Simulation summary

GeO4Sn (space group P2_1/c, #14), (0 0 1) slab, 7.5 Å thick layer by GGA-PBE → ionization potential 7.43 eV
C2NbSi (space group P6_3mc, #186), (10-10) slab, 11.0 Å thick layer by LDA → density of states within about 0.2 eV of the Fermi level 0.348 states/eV per atom
SrAlGeH (space group P3m1), neutral Sr vacancy, 36-atom cell by r²SCAN → mean outward shift of the defect site's first shell of neighbours 0.010 Å, largest shift of a host atom 0.137 Å
Cl2CsI (space group R-3m, #166), (11-20) slab, 12.0 Å thick layer by PBE+D3 → electron affinity 3.51 eV
silver tantalum niobium oxide (Ag2TaNbO6) (space group R-3, #148), (11-20) slab, 10.9 Å thick layer by LDA → ionization potential 5.95 eV
YSc2InN4 (space group C2/m), neutral In vacancy, 32-atom cell by vdW-DF-cx (remark: doubtful: the moment doesn't fit the electron count, so bands are partly filled on this k-mesh) → net spin moment of the cell 0.767 μB, largest spin moment on one atom 0.092 μB
tantalum molybdenum silicide (Ta2MoSi6) (space group C222, #21), (0 0 1) slab, 19.6 Å thick layer by PET-MAD-S 1.6 (machine-learned potential) → surface energy 2.32 J/m²
Cs2FI (space group P4/mbm, #127), Se on the I site, on 1 of 8 sublattice sites by r²SCAN → substitution energy 2.23 eV
Sb2Se3 (space group Pnma), sheet, 1 layer by PET-MAD-S 1.6+D3(BJ) (machine-learned potential) → cleavage energy 0.45 J/m²
Al-Cu compound AlCu (space group P-6m2, #187) by GGA-PBEsol → density of states within about 0.2 eV of the Fermi level 0.244 states/eV per atom, mean Fermi velocity 8.226 10⁵ m/s
VO2(B) (space group C2/m), (100) surface, 11.5 Å film by MACE-MPA-0 (machine-learned potential) → surface energy 0.74 J/m²
Ta-Os-Al compound TaOs2Al (space group Fm-3m, #225), (1 1 0) slab, 4.4 Å thick layer by GGA-PBE (remark: doubtful: it includes the strain energy of another functional's geometry) → surface energy 2.59 J/m²
Mn-Fe-Co compound MnFe2Co (space group P2/m, #10) by GGA-PBE → density of states within about 0.4 eV of the Fermi level 1.185 states/eV per atom, spin polarisation near the Fermi level 23.05 %, largest spin moment on one atom 2.299 μB
zirconium oxide (ZrO2), film with its surfaces parallel to the (100) planes, t ≈ 9 Å, outermost Zr atoms replaced with Ti by GGA-PBE → ionization potential 5.99 eV
potassium antimonide (KSb) (space group P2_1/c, #14), (0 1 0) slab, 14.2 Å thick layer by PBE+D3 (remark: doubtful: it includes the strain energy of another functional's geometry) → surface energy 0.44 J/m²
2H-Te2W (space group P6_3/mmc, #194), 2D sheet, 2 monolayers by rev-vdW-DF2 → cleavage energy 0.38 J/m²